Calculated properties

## RuSi (Pm-3m), in shear on (110) along [1-11], other stresses relaxed
r²SCAN results
volume change (at 1.4% shear strain): 0.0 %
volume change (at 3.5% shear strain): 0.1 %
volume change (at 7% shear strain): 0.4 %
volume change (at 10.5% shear strain): 1.0 %

## cubic NbN (Fm-3m, cubic), [111] tensile test under a steady hydrostatic tensile preload of 2 GPa, otherwise free to deform, stress and strain zeroed after preloading
r²SCAN results
remark: in r2SCAN the structure is unstable, or nearly so, even before it's strained
volume change (at 30% tensile strain): 10.6 %
volume change (at 32.5% tensile strain): 12.1 %
volume change (at 35% tensile strain): 13.8 %
volume change (at 37.5% tensile strain): 15.7 %
volume change (at 40% tensile strain): 17.6 %
volume change (at 42.5% tensile strain): 19.4 %

## cubic SiC (F-43m, cubic), [111] compression with full transverse and shear relaxation
r²SCAN results
volume change (at 0.8% compressive strain): -0.7 %
volume change (at 2% compressive strain): -1.6 %
volume change (at 4% compressive strain): -3.2 %
volume change (at 6% compressive strain): -4.8 %
volume change (at 8% compressive strain): -6.2 %
volume change (at 10% compressive strain): -7.6 %

## Be (P63/mmc), in shear on (10-10) along [-12-10], other stresses relaxed
r²SCAN results
volume change (at 14.9% shear strain): 0.5 %
volume change (at 16.2% shear strain): 0.5 %
volume change (at 17.5% shear strain): 0.4 %

## cubic AlAs (F-43m, cubic), under (110)[001] shear, all other stress components relaxed
r²SCAN results
volume change (at 21% shear strain): 0.3 %
volume change (at 24.5% shear strain): 0.7 %
volume change (at 28% shear strain): 1.0 %
volume change (at 28.9% shear strain): 0.7 %
volume change (at 29.8% shear strain): 0.3 %

## Sn (I41/amd), white-tin-type structure, in tension along [001], other stresses relaxed
r²SCAN results
remark: past the first instability in r2SCAN
volume change (at 20% tensile strain): 9.4 %

## cubic Ni (Fm-3m, cubic), tensile axis ∥ [111], all other σ_ij = 0
GGA-PBEsol results
volume change (at 1% tensile strain): 0.5 %
volume change (at 2.5% tensile strain): 1.4 %
volume change (at 5% tensile strain): 3.0 %
volume change (at 7.5% tensile strain): 4.7 %
volume change (at 10% tensile strain): 6.4 %
volume change (at 12.5% tensile strain): 8.2 %

## Ge (Fd-3m, cubic), ordered Si-for-Ge substitution (1 per 32 Ge sites), charge-neutral Ge31Si cell with I-43m symmetry, under [111] uniaxial tensile stress, remaining stresses zero
r²SCAN results
volume change (at 1% tensile strain): 0.8 %
volume change (at 2.5% tensile strain): 1.7 %
volume change (at 5% tensile strain): 3.8 %
volume change (at 7.5% tensile strain): 5.8 %
volume change (at 10% tensile strain): 7.9 %
volume change (at 12.5% tensile strain): 10.0 %